First-principles data

crystal  symmetry  system  functional  remark  result
ZnHfN<sub>2</sub>  I4<sub>1</sub>/amd, No. 141  free carriers (electrons)  r²SCAN with spin–orbit coupling  -  Seebeck coefficient at 900 K (doping 1e+18 per cm³) -583 μV/K; Seebeck coefficient at 900 K (doping 1e+19 per cm³) -386 μV/K; Seebeck coefficient at 900 K (doping 1e+20 per cm³) -198 μV/K; Seebeck coefficient at 900 K (doping 1e+21 per cm³) -74 μV/K
NH4NaPO3F·H2O  Pc  electrons  r²SCAN with spin–orbit coupling  -  Seebeck coefficient at 900 K (doping 1e+18 per cm³) -553 μV/K; Seebeck coefficient at 900 K (doping 1e+19 per cm³) -356 μV/K; Seebeck coefficient at 900 K (doping 1e+20 per cm³) -171 μV/K
ordered BaTe<sub>0.5</sub>Se<sub>2.5</sub>  Cm, No. 8  free carriers (electrons)  HSE06 with spin–orbit coupling  -  Seebeck coefficient at 900 K (doping 1e+18 per cm³) -558 μV/K; Seebeck coefficient at 900 K (doping 1e+19 per cm³) -388 μV/K; Seebeck coefficient at 900 K (doping 1e+20 per cm³) -221 μV/K; Seebeck coefficient at 900 K (doping 1e+21 per cm³) -115 μV/K
ErNiBC  P4/nmm, No. 129  free carriers (electrons)  r²SCAN with spin–orbit coupling  The undoped crystal's own electrons and holes change the coefficient by 10 μV/K or more up to 10²¹ per cm³ at 300 K, up to 10²¹ at 600 K and up to 10²¹ at 900 K, and the second set's often at heavier doping and lower temperature too. Those values, of which some even have their sign reversed, hang on the overlap, and on giving electrons and holes the same relaxation time. r2SCAN can close a real gap  Seebeck coefficient at 900 K (doping 1e+18 per cm³) -7 μV/K; Seebeck coefficient at 900 K (doping 1e+19 per cm³) -7 μV/K; Seebeck coefficient at 900 K (doping 1e+20 per cm³) -6 μV/K; Seebeck coefficient at 900 K (doping 1e+21 per cm³) -6 μV/K
C<sub>16</sub>H<sub>20</sub>FeN<sub>14</sub>S<sub>2</sub>  P-1, No. 2  free carriers (electrons)  r²SCAN with spin–orbit coupling  The electrons are so heavy that they may hop rather than move in bands, which the calculation assumes  Seebeck coefficient at 900 K (doping 1e+18 per cm³) -793 μV/K; Seebeck coefficient at 900 K (doping 1e+19 per cm³) -595 μV/K; Seebeck coefficient at 900 K (doping 1e+20 per cm³) -396 μV/K; Seebeck coefficient at 900 K (doping 1e+21 per cm³) -198 μV/K
BaMgSnSb2  Cmc21  n-type conduction  HSE06 with spin–orbit coupling  -  Seebeck coefficient at 900 K (doping 1e+18 per cm³) -15 μV/K; Seebeck coefficient at 900 K (doping 1e+19 per cm³) -16 μV/K; Seebeck coefficient at 900 K (doping 1e+20 per cm³) -20 μV/K; Seebeck coefficient at 900 K (doping 1e+21 per cm³) -37 μV/K
ordered Sr<sub>0.25</sub>Ca<sub>0.75</sub>HfO<sub>3</sub>  Pm, No. 6  hole carriers  HSE06 with spin–orbit coupling  -  Seebeck coefficient at 900 K (doping 1e+18 per cm³) 844 μV/K; Seebeck coefficient at 900 K (doping 1e+19 per cm³) 646 μV/K; Seebeck coefficient at 900 K (doping 1e+20 per cm³) 449 μV/K; Seebeck coefficient at 900 K (doping 1e+21 per cm³) 258 μV/K
In3AlSb4  P-43m  holes  r²SCAN with spin–orbit coupling  The undoped crystal's own electrons and holes change the coefficient by 10 μV/K or more up to 10¹⁸ per cm³ at 600 K and up to 10¹⁹ at 900 K, and the second set's often at heavier doping and lower temperature too. Those values, of which some even have their sign reversed, hang on the gap, and on giving electrons and holes the same relaxation time. r2SCAN usually makes a gap too narrow. HSE06 gives these bands a gap of 0.60 eV  Seebeck coefficient at 900 K (doping 1e+18 per cm³) -46 μV/K; Seebeck coefficient at 900 K (doping 1e+19 per cm³) 347 μV/K; Seebeck coefficient at 900 K (doping 1e+20 per cm³) 202 μV/K; Seebeck coefficient at 900 K (doping 1e+21 per cm³) 85 μV/K
ZnSiN2  I-42d  electrons  r²SCAN with spin–orbit coupling  -  Seebeck coefficient at 900 K (doping 1e+18 per cm³) -559 μV/K; Seebeck coefficient at 900 K (doping 1e+19 per cm³) -363 μV/K; Seebeck coefficient at 900 K (doping 1e+20 per cm³) -180 μV/K
Mg<sub>6</sub>SeS<sub>5</sub>  C2/m, No. 12  hole carriers  r²SCAN with spin–orbit coupling  -  Seebeck coefficient at 900 K (doping 1e+18 per cm³) 772 μV/K; Seebeck coefficient at 900 K (doping 1e+19 per cm³) 574 μV/K; Seebeck coefficient at 900 K (doping 1e+20 per cm³) 377 μV/K; Seebeck coefficient at 900 K (doping 1e+21 per cm³) 189 μV/K
SeS2  P1  holes  r²SCAN with spin–orbit coupling  -  Seebeck coefficient at 900 K (doping 1e+18 per cm³) 762 μV/K; Seebeck coefficient at 900 K (doping 1e+19 per cm³) 564 μV/K; Seebeck coefficient at 900 K (doping 1e+20 per cm³) 366 μV/K; Seebeck coefficient at 900 K (doping 1e+21 per cm³) 178 μV/K
thortveitite-type scandium pyrogermanate  -  hole carriers  r²SCAN with spin–orbit coupling  The holes are so heavy that they may hop rather than move in bands, which the calculation assumes  Seebeck coefficient at 900 K (doping 1e+18 per cm³) 890 μV/K; Seebeck coefficient at 900 K (doping 1e+19 per cm³) 692 μV/K; Seebeck coefficient at 900 K (doping 1e+20 per cm³) 494 μV/K; Seebeck coefficient at 900 K (doping 1e+21 per cm³) 296 μV/K
ordered GeSe<sub>0.5</sub>S<sub>1.5</sub>  Cm, No. 8  hole carriers  r²SCAN with spin–orbit coupling  -  Seebeck coefficient at 900 K (doping 1e+18 per cm³) 778 μV/K; Seebeck coefficient at 900 K (doping 1e+19 per cm³) 580 μV/K; Seebeck coefficient at 900 K (doping 1e+20 per cm³) 382 μV/K; Seebeck coefficient at 900 K (doping 1e+21 per cm³) 185 μV/K
Bi3ScSe6  P21/m  electrons  HSE06 with spin–orbit coupling  -  Seebeck coefficient at 900 K (doping 1e+18 per cm³) -184 μV/K; Seebeck coefficient at 900 K (doping 1e+19 per cm³) -334 μV/K; Seebeck coefficient at 900 K (doping 1e+20 per cm³) -199 μV/K; Seebeck coefficient at 900 K (doping 1e+21 per cm³) -24 μV/K
rutile platinum dioxide  -  free carriers (electrons)  HSE06 with spin–orbit coupling  -  Seebeck coefficient at 900 K (doping 1e+18 per cm³) -427 μV/K; Seebeck coefficient at 900 K (doping 1e+19 per cm³) -365 μV/K; Seebeck coefficient at 900 K (doping 1e+20 per cm³) -217 μV/K; Seebeck coefficient at 900 K (doping 1e+21 per cm³) -152 μV/K
Ba(BF4)2  C2/m  electrons  HSE06 with spin–orbit coupling  -  Seebeck coefficient at 900 K (doping 1e+18 per cm³) -649 μV/K; Seebeck coefficient at 900 K (doping 1e+19 per cm³) -451 μV/K; Seebeck coefficient at 900 K (doping 1e+20 per cm³) -260 μV/K; Seebeck coefficient at 900 K (doping 1e+21 per cm³) -111 μV/K